Calculated properties

Calculations on the band of the O-H stretch of weakly hydrogen-bonded OH bonded to Si (one mode per cell) at the reacting site before the step O-Ru(C5H5)* + H2O → O-Ru(OH)* + CpH (earlier: RuCp2 binds at O-H and loses Cp as CpH) on hydroxylated α-cristobalite SiO₂(101) (single silanols, 4.9 OH/nm²) (cell area 1.6 nm²) with PBEsol (remark: not checked against measurements) yield a surface-normal component of the infrared intensity per cell of 3.5 km/mol.

Calculations on the reaction N-H* + HfCl4 → N-HfCl3* + HCl (first ligand exchange) on aminated monoclinic HfO2(001), with 3.8 bridging NH2 and 3.8 bridging OH per nm² (1.06 nm² cell) with HSE06-D3(BJ)//r²SCAN+rVV10 (remark: r2SCAN+rVV10 missed its lab check on barriers; other bonds change too; the path ends above the lowest product, and the step's own rise may be far lower) yield an effective energy barrier including the desorption step (largest climb from any state to any later state) of 2.18 eV.

Calculations on an O atom (bonded to H, and to Si of the surface) of intact adsorbed OH on Si(100)-(2×1) with the dangling bond of every dimer atom saturated by one H (coverage = 0.85/nm2) with r²SCAN ΔSCF on r²SCAN+rVV10 geometries (remark: not checked against measurements; a bond of the surface opens) yield a XPS chemical shift of O 1s vs. O bonded to 2 H in H₂O(g) of -3.06 eV, an initial-state contribution to the O 1s core-level shift relative to O bonded to 2 H in gas-phase H₂O of 0.43 eV and a final-state component ΔE_final of the O 1s shift from O bonded to 2 H in H₂O gas of -3.49 eV.

With HSE06 ΔSCF on r²SCAN+rVV10 geometries, we obtain for a C atom (in C4H10AlO4; bonded to 3 H and C; one of 2 alike) of the adsorbed product of the step O-AlMe(OiPr)* + O3 → O-AlMe(OCMe2-OOOH)* (earlier: AlMe2(OiPr) monomer binds at O-H and loses Me as CH4) on hydroxylated α-Al₂O₃ (0001) facet with bridge-bonded OH at a surface concentration of 15.3/nm² (coverage = 0.73/nm2) (remark: not checked against measurements; the product may have lower forms) a chemical shift of the C 1s binding energy against C with 3 H and one C as neighbours in the free AlMe2(OiPr) molecule of -1.27 eV.

With r²SCAN on HSE06 geometries, we obtain for Ag at a substitutional site in diamond (C) (charge -1, spin 1, about C3v symmetry, nucleus: Ag with 12 C at 1.89 to 2.57 Å, part of the defect and with the most spin) (remark: transition-metal guests' couplings missed their lab check; the orbital term is left out, and may be large) an axial component b of the ¹⁰⁷Ag hyperfine tensor (A∥ = A_iso + 2b) of 17.6 MHz.

Calculations on Ru on the Sc site in cubic Sc₂O₃ (Ia3̄) (substitutional site 8a, coordination number 6 with O ligands, mean bond length at the site 2.12 Å) with DD-RSH-CAM (remark: less sure for a partly filled d or f shell; the carriers may be the host's own; a charge may not be stable; the host's gap may be too wide) yield a (+4/+2) thermodynamic transition level above the valence band edge of 0.54 eV and a (+4/+2) thermodynamic transition level below the conduction band edge of 6.74 eV.

Calculations on the reaction Ir(EtCp)(chd)* → Ir(cyclo[C(CHCH3)CHCHCHCH])(chd)* + H* on Ir(211) precovered with 1.6 (EtCp) per nm² (1.82 nm² cell, chd: 1,3-cyclohexadiene) with harmonic transition-state theory on RPBE//rev-vdW-DF2 (remark: may be too fast, as any rise to the separated fragments isn't counted) yield a log10 of the reactive uptake coefficient at 300 °C, excluding site blocking by the layer of -29.4.

With HSE06 ΔSCF on r²SCAN+rVV10 geometries, we obtain for a surface O atom (bonded to H and Zr, and to Si of the adsorbate; 0.4 Å above the adsorbate-free surface's top heavy atom) beside intact adsorbed SiF4 on hydroxylated monoclinic ZrO₂ (1̄11) facet with 4.5 μ-OH groups per nm² (coverage = 0.75/nm2) (remark: its lab check passed, but had no case like this; a bond of the surface opens) an EB(O 1s) (adsorbate-free surface E_vac = 0, calibrated to one experimental line) of 537.29 eV and a ΔBE(O 1s) vs. the substrate peak of 2.66 eV.

With r²SCAN ΔSCF on r²SCAN+rVV10 geometries, we obtain for a C atom (bonded to H, 2 C and Mo; one of 2 alike) of intact adsorbed Mo(C6H6)2 on Ru(0001)-(2×2) with 0.25 ML of O in hcp sites (coverage = 0.99/nm2) (remark: not checked against measurements; partly dissociated, with a bond stretched by over 18%; at best metastable, as a reacted form is lower; a bond of the surface opens) a core-level C 1s binding-energy shift (relative to C bonded to H, 2 C and Mo in gaseous Mo(C6H6)2, after adding the adsorbate-free surface's work function) of -0.85 eV, an initial-state part of the C 1s shift (relative to C bonded to H, 2 C and Mo in gaseous Mo(C6H6)2, after adding the adsorbate-free surface's work function) of 1.49 eV and a final-state (screening) part of the C 1s shift (relative to C bonded to H, 2 C and Mo in gaseous Mo(C6H6)2, after adding the adsorbate-free surface's work function) of -2.34 eV.

With r2SCAN, we obtain for a Sc–Ti defect pair (Sc_Mg–Ti_Mg) in MgO (Fm3̄m) (ground-state structure at each charge state q) (remark: not checked against measurements) a (+1/0) thermodynamic transition level above the valence band edge of 4.72 eV, a pressure coefficient of ε(+1/0) − EV of 8 meV/GPa and a pressure coefficient of the (+1/0) transition level relative to the conduction band, as depth below the CBM of 54 meV/GPa.

With CCSD(T) with measured sublimation enthalpies, we obtain for the overall reaction WBr₅(g) + (5/2) BH₃(g) → W(s) + (5/2) BHBr₂(g) + (5/2) H₂(g) an enthalpy of reaction at 298 K of -3.49 eV.

With PBEsol on r²SCAN geometries, we obtain for Ge on the Au site in Al₂Au (Fm3̄m) (remark: not checked against measurements) a heat of solution of germanium (references: bulk Ge and bulk Au) of 1.41 eV.

Calculations on the etch step (*Ge)(*GeH)Ge(OH)2 + HF(g) → (*Ge)GeF(OH)2 + *GeH2 (HF breaking the Ge-Ge chain bond; once the site has reacted with 1 H2O) on Ge(110) with a single hydrogen atom chemisorbed on each first-layer germanium atom (1.36 nm² surface cell) with r²SCAN+rVV10 yield a μ⊥(TS) − μ⊥(initial surface) per cell, positive toward the vacuum of -0.11 e Å, a Hirshfeld charge at the saddle point on the F atom taking part in the reaction of -0.17 e, a Hirshfeld charge at the saddle point on the H atom taking part in the reaction of 0.04 e and a change Δp in the outward component of the cell's electric dipole moment from the starting surface to the final state with products adsorbed of 0.00 e Å.

Calculations on the gas-phase protolysis BBr2OH + H2O → BBr(OH)2 + HBr with r²SCAN-D4//ωB97X-D3(BJ) (remark: the same calculation in ωB97M-V missed its lab check on activation energies) yield an activation enthalpy at 298 K relative to the separated reactants on the singlet surface of 13.9 kJ/mol.

With rev-vdW-DF2, we obtain for SiCl adsorbed on Si-terminated Mo₃Si(110) precovered with 8.9 C per nm² (surface cell area 1.35 nm²) (remark: the surface itself rearranges; the layer rearranges into a higher form than its reference, and a lower one may exist; may include a further rebuilding of the surface) a shortest bond from adsorbate Si to surface Si of 2.33 angstrom, a shortest adsorbate-to-substrate Si–Mo bond distance of 2.65 angstrom and a Si–Cl bond length in the adsorbate of 2.10 angstrom.

Calculations on the recoil ejection of O from the surface of fluorinated bixbyite Y₂O₃(111) (3.1 bridging F nm⁻²) (PKA: O with 3 O–Y bonds to the surface, depth from topmost atom: 0.55 Å, direction: outward normal, cell: 1.94 nm², temperature: 0 K) with HSE06 on r²SCAN geometries (remark: not checked against measurements) yield an unrelaxed removal energy of neutral O (all atoms fixed) of 9.30 eV.